Simulation summary

amorphous InGaZnO4 of low density (4.75 g/cm³), O atom (bonded to 2 In and 2 Zn; 2.59 Å from the defect) at an O vacancy (charge 0; the missing O was bonded to 1 In and 3 Zn; nearest metals Zn at 1.6 Å, In at 1.6 Å, Zn at 2.3 Å, Zn at 3.0 Å and Zn at 3.1 Å) / LAK on r2SCAN geometries (remark: such values missed their lab check; a learned potential made the glass; includes a lasting rearrangement of the glass) / quadrupole coupling C_Q of ¹⁷O: 1.16 MHz
Cl-covered monoclinic HfO2(-111), 9.2 Cl atoms/nm², reaction Hf* + 4 Cl* + HBr(g) → Hf vacancy + HfCl3Br(g) + HCl(g) at a top Hf atom (originally bonded to 4 O and 3 Cl), 1.31 nm² supercell / rev-vdW-DF2//r2SCAN+rVV10 (remark: r2SCAN+rVV10 missed its lab check on which materials etch; includes the strain of a crowded layer; may include a rearrangement of the surface) / overall reaction energy per atom removed: 0.79 eV
MgO [Fm-3m], Nb on Mg's site / DD-RSH-CAM / distance from the Nb atom to its nearest neighbour, O (charge 0): 2.21 Å / displacement of the Nb atom from the lattice site (charge 0): 0.00 Å
wurtzite aluminum nitride [No. 186], Pt_Al center, 1×10^20 uncharged defects per cm³, each with 3 unpaired electrons / HSE06 (partly with r2SCAN force constants) + T-matrix and Boltzmann transport (remark: the same calculation in r2SCAN missed its lab check; leaves out scattering by the defect's spin or reorientation) / mean phonon-defect scattering rate (2 THz): 97 ns⁻¹ / mean phonon-defect scattering rate (3 THz): 97 ns⁻¹ / mean phonon-defect scattering rate (4 THz): 41 ns⁻¹ / mean phonon-defect scattering rate (6 THz): 46 ns⁻¹ / mean phonon-defect scattering rate (8 THz): 82 ns⁻¹ / mean phonon-defect scattering rate (12 THz): 100 ns⁻¹
amorphous indium gallium zinc oxide with an atomic ratio of In:Ga:Zn = 1:2:1, Ga atom (bonded to 4 O; 3.97 Å from the defect) at an O vacancy holding one H (charge -1; as H on metal; the missing O was bonded to 3 In and 1 Ga; nearest metals Ga at 2.3 Å, In at 2.3 Å, In at 2.4 Å, In at 2.5 Å and Zn at 3.1 Å) / DFT (r2SCAN) (remark: such values missed their lab check; a learned potential made the glass; it may ionize in a larger cell; metals trap two of the electrons, and in HSE06 such forms are almost never as stable as charge +1; includes a lasting rearrangement of the glass; the sign means little, as η is near 1) / quadrupole coupling C_Q of ⁷¹Ga: 12.8 MHz / field-gradient asymmetry η: 0.98
silicon (111), monolayer hydrogen-terminated (one H per top Si atom), after 2.6 H per nm² are replaced by chlorine, removal of one surface atom as SiCl2(g), 1.15 nm² supercell / rev-vdW-DF2//r2SCAN+rVV10 (remark: not checked against measurements; an upper bound) / removal energy (at the easiest site found, with any ligands taken from the surface): 6.15 eV
regular Si-Si bonding site near the interface of Si(001) with Si4O5N2, 0.1 Å into the amorphous Si4O5N2 from interface 2, total charge 0, reaction: Si-Si + H2 → Si-H + H-Si / r2SCAN+rVV10 + transition-state theory with a kT/h prefactor (remark: one path at one site in one model; more than one step, with one saddle converged; not checked against measurements) / log10 of the zero-point-corrected forward rate per second (at 125 °C): -12.9 / log10 of the zero-point-corrected forward rate per second (at 400 °C): -2.1 / log10 of the zero-point-corrected reverse rate per second (at 125 °C): 2.9 / log10 of the zero-point-corrected reverse rate per second (at 400 °C): 7.2
gaseous ethoxytrimethylsilane (SiMe3(OEt)), C atom (bonded to 2 H, O and C), molecule in isolation / r2SCAN+rVV10 / bond length C-H: 1.10 Å / bond length C-O: 1.42 Å / bond length C-C: 1.51 Å
(2×2)-O_fcc/Ir(111) at θ_O = 0.25, C atom (bonded to 3 H and C) of intact adsorbed (1,3-cyclohexadiene)(methylcyclopentadienyl)iridium, adsorbed at a surface density of 0.98 × 10¹⁴ per cm² / r2SCAN on r2SCAN+rVV10 geometries (remark: the hole is probably overscreened in this small cell) / Bader charge of C (with the core hole, counting its charge): -1.15 e / adsorbate's gain of Bader electrons with the core hole (which overstates the charge transfer): 0.53
the reaction AlH(CH3)2* + TiF4* → AlH(CH3)2F* + TiF3* on Al-terminated γ-TiAl(110) / harmonic transition-state theory on r2SCAN+rVV10//rev-vdW-DF2 (remark: the same calculation in rev-vdW-DF2 missed its lab check on barriers; the slab's lower magnetic state isn't used) / log10 of the forward rate constant in s⁻¹ (200 °C, per site at unit coverages): 3.4 / log10 of the forward rate constant in s⁻¹ (300 °C, per site at unit coverages): 5.2 / log10 of the forward rate constant in s⁻¹ (400 °C, per site at unit coverages): 6.4
In2O3 with an amorphous structure, O atom (bonded to 4 In; 3.70 Å from the defect) at an O vacancy holding one H (charge +1; as H on metal; the missing O was bonded to 4 In; nearest metals In at 2.0 Å, In at 2.1 Å, In at 2.4 Å, In at 2.4 Å and In at 3.7 Å) / LAK on r2SCAN geometries (remark: such values missed their lab check; a learned potential made the glass) / quadrupole coupling C_Q of ¹⁷O: 3.19 MHz
gas-phase reaction Si2H6 + HF → SiH3F + SiH4 / PBE0-D3(BJ) / magnitude of the transition state's imaginary frequency: 1158 cm-1 / F-H distance in the transition state (breaking bond): 1.199 Å / Si-Si distance in the transition state (breaking bond): 2.569 Å / Si-H distance in the transition state (forming bond): 1.816 Å / Si-F distance in the transition state (forming bond): 1.961 Å
reaction Al(CH3)3Cl* + Cu* → Al(CH3)2Cl* + Cu(CH3)* on Al-terminated θ-CuAl2(001) / r2SCAN+rVV10//rev-vdW-DF2 (remark: this method puts whole depositions too far uphill; the surface itself rearranges) / reaction energy (each species adsorbed separately): -0.35 eV
oxygen vacancy (V_O) in amorphous indium zinc oxide with In:Zn = 5:1 / HSE06 (relaxed in HSE06) (remark: a learned potential made the glass; not checked against measurements) / standard deviation over sites of the lowest single-hop barrier (charge +2, the vacancy moves): 0.29 eV
amorphous In-Ga-Zn oxide (In:Ga:Zn = 1:1:2), O atom (bonded to 2 In and 2 Zn at 1.86 to 2.17 Å), defect-free, quenched sample 4 / r2SCAN with semicore states (remark: such values missed their lab check; a learned potential made the glass) / quadrupole coupling C_Q of ¹⁷O: 1.84 MHz
decomposition of chemisorbed or physisorbed SiH2Cl2 to surface-bound SiHCl2 and H on Co/Si-terminated CoSi(100) / rev-vdW-DF2 (remark: not checked against measurements) / reaction energy (each species adsorbed separately): -0.08 eV